DFT results

## cubic magnesium oxide (space group #225), Ga incorporated on the Mg sublattice complexed with Li incorporated on the Mg sublattice, charge -1, spin 1/2, about C2v symmetry, nucleus: Mg with 6 O at 2.02 to 2.11 Å, 4.36 Å from the atom with the most spin, mean of 2 alike
HSE06 hybrid DFT results
remark: this charge is never the stable one
²⁵Mg NQCC: -5.15 MHz
electric field gradient asymmetry parameter: 0.00
atomic spin population (Voronoi partitioning): 0.009 electrons
PAW-sphere s spin population of the atom: 0.003 electrons
l = 1 component of the spin population in the atom's PAW sphere: 0.002 electrons
d contribution to the site's PAW-sphere spin magnetisation: 0.001 electrons